Computed values

crystal  space group  method  magnetic moment [μB per atom]
PbLuCuSe2S  Pnma  HSE06 hybrid DFT  0.00
ordered Ba0.375Sr0.125Ca0.5  Im-3m  r2SCAN meta-GGA  0.03
Sn2SbAsTe2  P3m1  r2SCAN+rVV10  0.00
Rh7Cr12AlO48  P1  r2SCAN+U  0.00
GeS  R-3m  r2SCAN+D4  0.00
LiTiCoGe  F-43m  r2SCAN+rVV10  0.00
Ti4Cu12SiO16  I23  HSE06 hybrid DFT  0.00
Ti2CoRu2IrAl2  R3m  DFT (PBEsol)  0.00
TcMo2VU8  Pmmm  DFT-LDA  0.00
Lu3SiSe2  P-3m1  r2SCAN meta-GGA  0.00
Sc2YN3  P-3m1  r2SCAN meta-GGA  0.00
Ti2BiAgO6  R3  HSE06 hybrid DFT  0.00